Simulation summary

Formula, Method, Remark, Thermodynamic energy threshold E_thr at 0 K [eV]
"H⁻ formation from gaseous PbH2 by electron-induced ion-pair dissociation, leaving PbH⁺", CCSD(T)//ωB97X-D3(BJ), not checked against measurements, 8.69
the gas-phase dissociative electron attachment e⁻ + SiEt(NMe2) → SiEt + NMe2⁻, B2GP-PLYP-D3(BJ)//ωB97X-D3(BJ), not checked against measurements, 3.53